Crystal	System	Theory	Remark	Y interstitial(cy) energy relative to the Y ground-state configuration there [eV]
Y diffusion along the Rh(111)/O-terminated α-quartz SiO₂(0001) coincidence interface	commensurate 13:4 interface supercell, rotated 13.9°, SiO₂ strained -1.5%/-1.5%	GGA-PBEsol	the same calculation in r2SCAN missed its lab check; an idealized interface; metastable, as the host can rebuild around the defect; the defect probably lies lower away from the interface	1.38